Calculated properties

According to HSE06, a Si dangling bond (backed by two Si and one O) near the interface of HfO2 on Si(001) (0.5 Å into the Si from interface 1, the upper (001) face of Si against HfO2) (remark: one site in one model; this method failed its lab check) has a transition level above valence band of amorphous HfO2 (0/-1) of 3.20 eV and a transition level below conduction band of amorphous HfO2 (0/-1) of 2.35 eV.
At the r2SCAN level, cubic MgO (magnesium oxide) (space group Fm-3m, #225) (fully relaxed (001)[110] shear deformation) shows a volume change (at 21% shear strain) of 1.2 %, a volume change (at 24.5% shear strain) of 2.2 %, a volume change (at 26.2% shear strain) of 2.8 % and a volume change (at 28% shear strain) of 3.7 %.
According to r2SCAN, an O atom (bonded to 3 In; 3.10 Å from the defect) at interstitial H (charge -1; as H on metal; nearest metals In at 1.9 Å, In at 2.1 Å, In at 3.0 Å, Zn at 3.3 Å and Ga at 3.6 Å) in amorphous In-Ga-Zn-O (In:Ga:Zn = 4:2:3) (remark: such values missed their lab check; a learned potential made the glass; usually not the lowest form at this charge) has a quadrupole coupling C_Q of ¹⁷O of 5.05 MHz and a field-gradient asymmetry η of 0.17.
At the PBEsol on HSE06 geometries level, Mn on Ga's site in wurtzite GaN (space group P63mc) (charge 0, spin 2, about C3v symmetry, nucleus: Mn with 4 N at 1.91 to 2.01 Å, part of the defect and with the most spin) (remark: not checked against measurements) shows a quadrupole coupling eQVzz/h of ⁵⁵Mn of 93.9 MHz.
At the CCSD(T)//ωB97X-D3(BJ) level, gaseous Rh(OAc) (name: (acetato)rhodium) (remark: not checked against measurements; a ground state's spin is unsure) shows an adiabatic electron affinity of 1.00 eV and an anion vertical detachment energy of 1.42 eV.
According to r2SCAN, Sb incorporated on the N sublattice (SbN) in AlN (aluminum nitride) (energetically preferred configuration in each charge state) (remark: not checked against measurements) has a lowest principal value of the elastic dipole (positive if it expands the crystal) (charge 0) of 29.8 eV, a middle principal value of the elastic dipole (positive if it expands the crystal) (charge 0) of 33.3 eV and a highest principal value of the elastic dipole (positive if it expands the crystal) (charge 0) of 33.3 eV.
According to harmonic transition-state theory on rev-vdW-DF2, the reaction SiI3CH3* → CH3* + SiI3* on Si-terminated PtSi(011) (axes b < a < c) (remark: this method missed its lab check on barriers; only an estimate, as no saddle converged; further bonds break past the saddle) has a log10 of the forward rate constant in s⁻¹ (200 °C) of -1.8, a log10 of the forward rate constant in s⁻¹ (300 °C) of 0.9, a log10 of the forward rate constant in s⁻¹ (400 °C) of 2.7 and a log10 of the reaction probability per collision from the gas (300 °C) of -10.9.
At the r²SCAN+SOC + Boltzmann transport with a constant mean free path level, Pd2PbBi (space group Cmc21) (r2SCAN structure, axes b < a < c) (remark: the same calculation in r2SCAN missed its lab check; a component's sign depends on the scattering that is assumed) shows an ordinary weak-field Hall coefficient at 295 K (negative if electron-like) (field along a) of -5.02 ×10⁻¹⁰ m³/C, an ordinary weak-field Hall coefficient at 295 K (negative if electron-like) (field along b) of -0.310 ×10⁻¹⁰ m³/C, an ordinary weak-field Hall coefficient at 295 K (negative if electron-like) (field along c) of 0.842 ×10⁻¹⁰ m³/C and an ordinary weak-field Hall coefficient at 295 K (negative if electron-like) (averaged over directions) of -1.50 ×10⁻¹⁰ m³/C.
According to LAK ΔSCF on r²SCAN geometries, an O atom (of a hydroxyl; neighbours Ga at 1.87 Å (which has 4 O), In at 2.27 Å (5 O); H at 0.993 Å; 0.99 Å from the defect) at an O vacancy holding two H (charge +2; as one H on metal and a hydroxyl; the missing O was bonded to 3 In and 1 Ga; nearest metals In at 2.1 Å, In at 2.2 Å, Ga at 2.3 Å, In at 2.4 Å and Ga at 3.4 Å) in a-InGaZnO4 (remark: a learned potential made the glass; without the cell's charged background, about 0.2 eV higher per unit of positive charge) has a core-level O 1s binding-energy shift (relative to its element's mean in the defect-free film) of 1.42 eV.
According to PBE0-D3(BJ), the gas-phase reaction HfCp(NMe2)3 + NH3 → HfCp(NH2)(NMe2)2 + HNMe2 (remark: not checked against measurements) has a reaction enthalpy at 298 K of 1.0 kJ/mol and a reaction entropy at 298 K and 1 bar of 25 J/(mol K).
According to harmonic transition-state theory on rev-vdW-DF2, *CFCO → *CCO + *F over Cu(111) (remark: this method missed its lab check on barriers) has a log10 of the forward rate constant in s⁻¹ (200 °C) of 9.9, a log10 of the forward rate constant in s⁻¹ (300 °C) of 10.5, a log10 of the forward rate constant in s⁻¹ (400 °C) of 11.0 and a log10 of the backward rate constant in s⁻¹ (300 °C, per site at unit coverages) of -2.5.
According to r²SCAN+rVV10, Hf on Te's site in free-standing monolayer 2H-MoTe2 (remark: the same atoms are lower as another defect; such values missed their lab check) has a transition level above valence band (0/-1) of 1.27 eV, a transition level below conduction band (0/-1) of -0.10 eV and a transition level relative to the vacuum level (0/-1) of -3.80 eV.
At the r²SCAN+rVV10 on rev-vdW-DF2 geometries level, an ordered monolayer of the alcohol C18H38O (R-OH → RO* + ½ H2, R = octadecyl) on clean tungsten (110) surface (surface density 3.54 molecules per nm², 1 in each cell) (remark: not checked against measurements) shows a reaction energy per molecule (from the uncoated surface and the gas, negative if favourable) of -3.23 eV and a work function of the uncoated surface of 5.02 eV.
At the HSE06 on r²SCAN geometries level, an O atom (bonded to 3 In and 1 Ga; 3.32 Å from the defect) at interstitial H (charge -1; as H on metal; nearest metals In at 1.9 Å, Zn at 2.0 Å, In at 2.0 Å, Ga at 3.2 Å and In at 3.5 Å) in amorphous In-Ga-Zn oxide (In:Ga:Zn = 4:1:1) (remark: such values missed their lab check; a learned potential made the glass; usually not the lowest form at this charge) shows a quadrupole coupling C_Q of ¹⁷O of 2.15 MHz.
At the HSE06 on r²SCAN geometries level, an O atom (bonded to 2 In and 2 Zn; 3.26 Å from the defect) at an O vacancy holding one H (charge -1; as H on metal; the missing O was bonded to 3 In; nearest metals In at 2.1 Å, In at 2.1 Å, In at 2.2 Å, Ga at 3.3 Å and In at 3.3 Å) in amorphous In-Ga-Zn-O (In:Ga:Zn = 2:1:2) (remark: such values missed their lab check; a learned potential made the glass; metals trap two of the electrons, and in HSE06 such forms are almost never as stable as charge +1) shows a quadrupole coupling C_Q of ¹⁷O of 3.54 MHz.
At the HSE06 at r²SCAN's lattice level, a defect pair of C incorporated on the O sublattice and Sn incorporated on the Ga sublattice (CO–SnGa) in β-gallium oxide (space group C2/m, #12) (charge +1, at a 3-fold site of O and a 6-fold site of Ga, Cs symmetry) shows a bond length C-O (at the defect) of 1.546 Å.